First-principles data

Au5Sr [P6/mmm], (10-10) top surface, current along [0001], single crystal with fully diffuse surfaces / r²SCAN + a Boltzmann size-effect model (remark: not checked against measurements; its bulk resistivity comes from a calculation that missed its lab check) / 295 K resistivity of a 5 nm-thick film: 14.3 μΩ-cm / 295 K resistivity of a 10 nm-thick film: 11.4 μΩ-cm / 295 K resistivity of a 20 nm-thick film: 9.84 μΩ-cm
a-HfO2 with a surface OH coverage of 6.7 per nm², (cyclopentadienyl)tris(dimethylamido)hafnium adsorbed on a full inhibitor layer of butylphosphonic acid (bound by BuPO3H2 + OH* → PC4H10O3* + H2O; 3.3 per nm²), 1.19 nm² cell / optB88-vdW//r²SCAN+rVV10 (remark: not checked against measurements; one patch of a glass that a learned potential made) / E_ads of the molecule (negative = bound): -1.14 eV
solid Ru(C5H4F)2 (C5H4F has SMILES Fc1cc[cH-]c1), molecular crystal, space group P21/c, 4 formula units per primitive cell, hypothetical packing copied from the Fe analogue / r²SCAN+rVV10//rev-vdW-DF2 (remark: the same calculation in rev-vdW-DF2 missed its lab check on differences between like compounds; melting and decomposition are ignored) / log10 of the vapor pressure in Pa at 25 °C: -2.1 / log10 of the vapor pressure in Pa at 75 °C: 0.5 / log10 of the vapor pressure in Pa at 125 °C: 2.4 / solid–vapour equilibrium temperature at 1 Torr: 391 K
clean NiSi(010) surface (indexed in Pnma with b as the shortest axis), N atom (in N2; bonded to N, and to Ni of the surface) of reacted N2O (split into N2 (on Ni) and O (on Si)), coverage 0.89 per nm² / PBEsol ΔSCF on r²SCAN+rVV10 geometries (remark: not checked against measurements; the thin slab distorts; the surface is metastable, as it has a lower form; other products may be lower) / core-level N 1s binding-energy shift (relative to N bonded to N and O in gaseous N2O, after adding the adsorbate-free surface's work function): -7.21 eV
metal-ferroelectric-metal stack of (001)-oriented P4mm BaTiO3 and Rh(001) electrodes at zero bias, 16 cation planes thick, ending in TiO2 below and BaO above, fcc Rh strained to fit the film, abrupt single-domain model, polarized toward the top interface, reached by spontaneous reversal from the opposite polarity, planes counted from the interface that the polarization points away from / r²SCAN+rVV10 (remark: not checked against measurements) / out-of-plane polar displacement of cations relative to anions in cation layer 13: 0.15 angstrom / out-of-plane polar displacement of cations relative to anions in cation layer 14: 0.15 angstrom / out-of-plane polar displacement of cations relative to anions in cation layer 15: 0.14 angstrom / out-of-plane polar displacement of cations relative to anions in cation layer 16: 0.16 angstrom
cubic Y2O3 [Ia-3], interstitial H, in its lowest form at each charge / HSE06 (remark: not checked against measurements) / lowest principal value of the elastic dipole tensor for q = -1, EF = E_VBM (positive = expansive): 2.1 eV / intermediate principal double-force moment of the defect (elastic dipole, positive = expansive), charge -1, Fermi level at the top of the valence band: 3.9 eV / largest elastic dipole eigenvalue at charge -1, Fermi energy at the valence-band maximum (positive if the lattice expands): 3.9 eV
gas-phase dissociation SiPhCl3⁺ → SiCl3 + Ph⁺ / ωB97M-V//ωB97X-D3(BJ) (remark: not checked against measurements) / D(0 K): 3.27 eV
gaseous n-C3F7I⁺, doublet, cation of: heptafluoro-1-iodopropane / ωB97X-D3(BJ) / length of the shortest C-F bond: 1.299 angstrom / maximum bond length d_max(C–F): 1.348 angstrom / shortest C–C bond: 1.556 angstrom / length of the longest carbon–carbon bond: 1.567 angstrom / R_C–I: 2.311 angstrom